DFT results

B3PW91 run on beta-tellurium monoiodide [C2/m] finished: theoretical maximum gap around the Fermi energy = 1.735 eV, theoretical gap between the highest occupied and lowest unoccupied levels = 1.735 eV; vs measured: band gap 0.78 eV (β, single crystal, thermal gap from conductivity, electrical conductivity vs temperature)
HSE06 run on tetragonal MoRh4Pt4 [I4/mmm], (100) surface plane, 4.1 Å film (remark: doubtful: it includes the strain energy of another functional's geometry) finished: E_surf = 2.44 J/m^2
r²SCAN run on rhombohedral ordered PbSe0.5Te0.5 [R3m], As atom occupying a Se lattice site, 1 in 7 finished: cell parameter a = 4.353 Å, c-axis length = 24.06 Å, ⟨d⟩ from the doped site to its 6 NNs = 3.095 Å, relative variation of the volume per atom = -1.629 %
LDA run on monoclinic Sc10SbAs7Se2 [Pm] (remark: doubtful: it includes the strain energy of another functional's geometry) finished: ΔH_f = -1.51 eV per atom
HSE06 run on orthorhombic Rb2MgHF3 [Immm] finished: ΔH_f = -2.46 eV per atom
mBEEF run on monoclinic Zn3Al2Sn3N8 [Pm], neutral Zn self-interstitial, 32-atom cell finished: DOS within ~0.4 eV of E_F = 0.042 states/eV per atom
HSE06 run on orthorhombic Hf3Ti2C2N3 [Imm2], (010) surface plane, 6.7 Å film finished: vacuum work function = 2.66 eV
HSE06 run on InGaAlSb3 [P3m1] finished: ΔH_f = -0.23 eV per atom